Simulation summary

Q: What does PBEsol give for TiVGeSi3 [C2]?
A: The E_form is -0.54 eV atom⁻¹.